Computed values

amorphous In-Ga-Zn oxide (In:Ga:Zn = 2:1:2), In atom (bonded to 5 O; 3.74 Å from the defect) at interstitial H (charge -1; as a hydroxyl; nearest metals Zn at 2.4 Å, Zn at 2.5 Å, In at 2.7 Å, In at 2.9 Å and In at 3.0 Å) by r²SCAN (remark: not checked against measurements; a learned potential made the glass; it may ionize in a larger cell; metals trap two of the electrons, and in HSE06 such forms are almost never as stable as charge +1; includes a lasting rearrangement of the glass; without the cell's charged background, about 0.2 eV higher per unit of positive charge; with the core hole its sign may differ) => initial-state In 1s binding energy relative to the average for indium in the defect-free film -0.05 eV, change in the atom's initial-state In 1s binding energy on introducing the defect -0.15 eV
amorphous oxide with a metal composition of In:Ga:Zn = 3:1:1, In atom (bonded to 6 O; 2.99 Å from the defect) at interstitial H (charge +1; as a hydroxyl; nearest metals In at 2.6 Å, Ga at 2.7 Å, In at 2.7 Å, In at 2.9 Å and In at 3.0 Å) by r²SCAN (remark: not checked against measurements; a learned potential made the glass; without the cell's charged background, about 0.2 eV higher per unit of positive charge; with the core hole its sign may differ) => initial-state In 1s binding energy relative to the average for indium in the defect-free film 0.16 eV, change in the atom's initial-state In 1s binding energy on introducing the defect 0.19 eV
amorphous In-Ga-Zn oxide (In:Ga:Zn = 2:3:1), In atom (bonded to 6 O; to 5 O without the defect; 3.56 Å from the defect) at an O vacancy with one H 2.1 Å away (charge -1; as H on metal; the missing O was bonded to 1 In and 2 Ga; the metals nearest to the vacant site are Ga at 1.6 Å, Ga at 1.6 Å, In at 2.3 Å, Ga at 3.5 Å and Ga at 3.8 Å) by r²SCAN (remark: not checked against measurements; a learned potential made the glass; metals trap two of the electrons, and in HSE06 such forms are almost never as stable as charge +1; without the cell's charged background, about 0.2 eV higher per unit of positive charge; with the core hole its sign may differ) => initial-state In 1s binding energy relative to the average for indium in the defect-free film -0.16 eV, change in the atom's initial-state In 1s binding energy on introducing the defect -0.15 eV
In-Zn-O in the amorphous phase (In:Zn at. ratio 2:1), In atom (with a share of the trapped electrons; neighbours O at 2.11, 2.13 and 2.25 Å; nearest metal In at 2.80 Å; 1.73 Å from the defect) at an O vacancy (charge 0; the missing O was bonded to 3 In; nearest metals In at 1.7 Å, In at 2.3 Å, In at 2.5 Å, In at 3.0 Å and In at 3.2 Å) by r²SCAN (remark: not checked against measurements; a learned potential made the glass; the structure isn't a minimum in HSE06; with the core hole its sign may differ) => initial-state In 1s binding energy relative to the average for indium in the defect-free film 0.57 eV, change in the atom's initial-state In 1s binding energy on introducing the defect 0.46 eV
amorphous oxide with a metal composition of In:Ga:Zn = 1:3:6, In atom (bonded to 5 O; 2.97 Å from the defect) at interstitial H (charge +1; as a hydroxyl; nearest metals Ga at 2.5 Å, Zn at 2.6 Å, In at 3.0 Å, Zn at 3.0 Å and Zn at 3.1 Å) by r²SCAN (remark: not checked against measurements; a learned potential made the glass; without the cell's charged background, about 0.2 eV higher per unit of positive charge; with the core hole its sign may differ) => initial-state In 1s binding energy relative to the average for indium in the defect-free film 0.17 eV, change in the atom's initial-state In 1s binding energy on introducing the defect 0.35 eV
In-Ga-O in the amorphous phase (In:Ga at. ratio 3:1), In atom (bonded to 6 O; 3.68 Å from the defect) at an O vacancy holding two H (charge +2; as one H on metal and a hydroxyl; the missing O was bonded to 3 In and 1 Ga; nearest metals Ga at 2.0 Å, In at 2.1 Å, In at 2.2 Å, In at 2.4 Å and In at 3.6 Å) by r²SCAN (remark: not checked against measurements; a learned potential made the glass; without the cell's charged background, about 0.2 eV higher per unit of positive charge; with the core hole its sign may differ) => initial-state In 1s binding energy relative to the average for indium in the defect-free film 0.11 eV, change in the atom's initial-state In 1s binding energy on introducing the defect 0.08 eV
amorphous In-Ga-Zn oxide (In:Ga:Zn = 4:1:1), In atom (bonded to 5 O; 2.80 Å from the defect) at interstitial H (charge +1; as a hydroxyl; nearest metals Ga at 2.7 Å, Ga at 2.7 Å, In at 2.8 Å, In at 2.8 Å and In at 3.0 Å) by r²SCAN (remark: not checked against measurements; a learned potential made the glass; without the cell's charged background, about 0.2 eV higher per unit of positive charge; with the core hole its sign may differ) => initial-state In 1s binding energy relative to the average for indium in the defect-free film -0.24 eV, change in the atom's initial-state In 1s binding energy on introducing the defect -0.33 eV
In-Zn-O in the amorphous phase (In:Zn at. ratio 5:1), In atom (bonded to 6 O; 3.77 Å from the defect) (the higher in shift of 2 such) at an O vacancy holding two H (charge 0; as two H on metals; the missing O was bonded to 2 In and 1 Zn; nearest metals Zn at 2.0 Å, In at 2.2 Å, In at 2.5 Å, Zn at 2.7 Å and In at 3.5 Å) by r²SCAN (remark: not checked against measurements; a learned potential made the glass; includes a lasting rearrangement of the glass; with the core hole its sign may differ) => initial-state In 1s binding energy relative to the average for indium in the defect-free film -0.14 eV, change in the atom's initial-state In 1s binding energy on introducing the defect -0.20 eV
amorphous oxide with a metal composition of In:Ga:Zn = 3:2:1, In atom (neighbours O at 2.14, 2.15, 2.17, 2.21 and 2.21 Å; H at 1.87 Å; nearest metal Ga at 3.08 Å; 1.87 Å from the defect) at an O vacancy holding one H (charge +1; as H on metal; the missing O was bonded to 2 In and 1 Ga; nearest metals In at 1.9 Å, In at 2.1 Å, Ga at 2.7 Å, Ga at 3.1 Å and Ga at 3.4 Å) by r²SCAN (remark: not checked against measurements; a learned potential made the glass; without the cell's charged background, about 0.2 eV higher per unit of positive charge; with the core hole its sign may differ) => initial-state In 1s binding energy relative to the average for indium in the defect-free film -0.01 eV, change in the atom's initial-state In 1s binding energy on introducing the defect 0.27 eV
amorphous oxide with a metal composition of In:Ga:Zn = 1:1:2, In atom (bonded to 5 O; 3.31 Å from the defect) at an O vacancy (charge +2; the missing O was bonded to 4 In; nearest metals In at 2.3 Å, In at 2.4 Å, In at 2.4 Å, Zn at 2.8 Å and In at 3.3 Å) by r²SCAN (remark: not checked against measurements; a learned potential made the glass; includes a lasting rearrangement of the glass; without the cell's charged background, about 0.2 eV higher per unit of positive charge; with the core hole its sign may differ) => initial-state In 1s binding energy relative to the average for indium in the defect-free film 0.54 eV, change in the atom's initial-state In 1s binding energy on introducing the defect -0.03 eV
amorphous oxide with a metal composition of In:Ga:Zn = 3:1:2, In atom (bonded to 6 O; 3.76 Å from the defect) at interstitial H (charge -1; as H on metal; nearest metals Zn at 1.6 Å, Zn at 1.8 Å, Zn at 3.0 Å, Zn at 3.6 Å and Ga at 3.7 Å) by r²SCAN (remark: not checked against measurements; a learned potential made the glass; usually not the lowest form at this charge; includes a lasting rearrangement of the glass; without the cell's charged background, about 0.2 eV higher per unit of positive charge; with the core hole its sign may differ) => initial-state In 1s binding energy relative to the average for indium in the defect-free film -0.24 eV, change in the atom's initial-state In 1s binding energy on introducing the defect -0.31 eV
amorphous In$_2$O$_3$, In atom (neighbours O at 2.04, 2.09, 2.12 and 2.12 Å; nearest metal In at 3.10 Å; 3.42 Å from the defect) at interstitial H (charge +1; as a hydroxyl; nearest metals In at 2.6 Å, In at 2.6 Å, In at 2.6 Å, In at 2.7 Å and In at 2.8 Å) by r²SCAN (remark: not checked against measurements; a learned potential made the glass; without the cell's charged background, about 0.2 eV higher per unit of positive charge; with the core hole its sign may differ) => initial-state In 1s binding energy relative to the average for indium in the defect-free film 0.46 eV, change in the atom's initial-state In 1s binding energy on introducing the defect 0.55 eV
In-Ga-O in the amorphous phase (In:Ga at. ratio 2:1), In atom (bonded to 5 O; 3.69 Å from the defect) at interstitial H (charge -1; as H on metal; nearest metals In at 1.8 Å, In at 1.8 Å, Ga at 3.0 Å, Ga at 3.1 Å and In at 3.3 Å) by r²SCAN (remark: not checked against measurements; a learned potential made the glass; usually not the lowest form at this charge; without the cell's charged background, about 0.2 eV higher per unit of positive charge; with the core hole its sign may differ) => initial-state In 1s binding energy relative to the average for indium in the defect-free film -0.01 eV, change in the atom's initial-state In 1s binding energy on introducing the defect -0.02 eV
In-Zn-O in the amorphous phase (In:Zn at. ratio 1:1), In atom (with a share of the trapped electrons; neighbours O at 2.15, 2.29, 2.29, 2.36 and 2.38 Å; nearest metal Zn at 2.79 Å; 3.97 Å from the defect) at an O vacancy holding one H (charge -1; as H on metal; the missing O was bonded to 1 In and 2 Zn; nearest metals Zn at 1.8 Å, In at 2.4 Å, Zn at 2.4 Å, In at 3.4 Å and Zn at 3.7 Å) by r²SCAN (remark: not checked against measurements; a learned potential made the glass; it may ionize in a larger cell; metals trap two of the electrons, and in HSE06 such forms are almost never as stable as charge +1; without the cell's charged background, about 0.2 eV higher per unit of positive charge; with the core hole its sign may differ) => initial-state In 1s binding energy relative to the average for indium in the defect-free film -0.11 eV, change in the atom's initial-state In 1s binding energy on introducing the defect -0.35 eV
amorphous In-Zn oxide (In:Zn = 1:2), In atom (bonded to 5 O; 3.40 Å from the defect) at an O vacancy (charge +2; the missing O was bonded to 2 In and 2 Zn; nearest metals Zn at 2.1 Å, Zn at 2.3 Å, In at 2.4 Å, In at 2.4 Å and Zn at 2.8 Å) by r²SCAN (remark: not checked against measurements; a learned potential made the glass; includes a lasting rearrangement of the glass; without the cell's charged background, about 0.2 eV higher per unit of positive charge; with the core hole its sign may differ) => initial-state In 1s binding energy relative to the average for indium in the defect-free film -0.04 eV, change in the atom's initial-state In 1s binding energy on introducing the defect 0.19 eV
amorphous oxide with a metal composition of In:Ga:Zn = 2:1:3, In atom (with a share of the trapped electrons; neighbours O at 2.09, 2.11, 2.17, 2.29 and 2.49 Å; nearest metal In at 2.72 Å; 2.26 Å from the defect) at an O vacancy holding one H (charge -1; as H on metal; the missing O was bonded to 2 In and 2 Zn; nearest metals In at 1.4 Å, In at 2.3 Å, Zn at 2.4 Å, Zn at 3.1 Å and Zn at 3.1 Å) by r²SCAN (remark: not checked against measurements; a learned potential made the glass; it may ionize in a larger cell; metals trap two of the electrons, and in HSE06 such forms are almost never as stable as charge +1; without the cell's charged background, about 0.2 eV higher per unit of positive charge; with the core hole its sign may differ) => initial-state In 1s binding energy relative to the average for indium in the defect-free film -0.27 eV, change in the atom's initial-state In 1s binding energy on introducing the defect 0.04 eV
amorphous oxide with a metal composition of In:Ga:Zn = 10:1:1, In atom (bonded to 6 O; 3.38 Å from the defect) at interstitial H (charge -1; as a hydroxyl; nearest metals In at 2.7 Å, In at 2.8 Å, Zn at 2.9 Å, In at 3.2 Å and In at 3.3 Å) by r²SCAN (remark: not checked against measurements; a learned potential made the glass; it may ionize in a larger cell; metals trap two of the electrons, and in HSE06 such forms are almost never as stable as charge +1; without the cell's charged background, about 0.2 eV higher per unit of positive charge; with the core hole its sign may differ) => initial-state In 1s binding energy relative to the average for indium in the defect-free film -0.25 eV, change in the atom's initial-state In 1s binding energy on introducing the defect -0.01 eV
In-Zn-O in the amorphous phase (In:Zn at. ratio 1:5), In atom (with a share of the trapped electrons; neighbours O at 2.11, 2.15 and 2.17 Å; nearest metal Zn at 2.52 Å; 1.65 Å from the defect) at an O vacancy with one H 3.5 Å away (charge -1; as H on metal; the missing O was bonded to 1 In and 3 Zn; the metals nearest to the vacant site are In at 1.6 Å, Zn at 1.9 Å, Zn at 2.6 Å, Zn at 2.6 Å and Zn at 3.0 Å) by r²SCAN (remark: not checked against measurements; a learned potential made the glass; metals trap two of the electrons, and in HSE06 such forms are almost never as stable as charge +1; includes a lasting rearrangement of the glass; without the cell's charged background, about 0.2 eV higher per unit of positive charge; with the core hole its sign may differ) => initial-state In 1s binding energy relative to the average for indium in the defect-free film 0.20 eV, change in the atom's initial-state In 1s binding energy on introducing the defect -0.01 eV
amorphous oxide with a metal composition of In:Ga:Zn = 1:4:1, In atom (bonded to 5 O; to 6 O without the defect; 3.43 Å from the defect) at interstitial H (charge -1; as H on metal; nearest metals Zn at 1.7 Å, In at 1.8 Å, Ga at 2.8 Å, Ga at 2.9 Å and Ga at 3.4 Å) by r²SCAN (remark: not checked against measurements; a learned potential made the glass; usually not the lowest form at this charge; without the cell's charged background, about 0.2 eV higher per unit of positive charge; with the core hole its sign may differ) => initial-state In 1s binding energy relative to the average for indium in the defect-free film 0.08 eV, change in the atom's initial-state In 1s binding energy on introducing the defect 0.24 eV
In-Ga-O in the amorphous phase (In:Ga at. ratio 1:5), In atom (neighbours O at 2.14, 2.17, 2.24, 2.25 and 2.40 Å; H at 1.72 Å; nearest metal Ga at 3.11 Å; 1.72 Å from the defect) at interstitial H (charge -1; as H on metal; nearest metals In at 1.7 Å, Ga at 2.3 Å, Ga at 2.7 Å, Ga at 2.9 Å and Ga at 3.0 Å) by r²SCAN (remark: not checked against measurements; a learned potential made the glass; usually not the lowest form at this charge; includes a lasting rearrangement of the glass; without the cell's charged background, about 0.2 eV higher per unit of positive charge; with the core hole its sign may differ) => initial-state In 1s binding energy relative to the average for indium in the defect-free film -0.40 eV, change in the atom's initial-state In 1s binding energy on introducing the defect -0.21 eV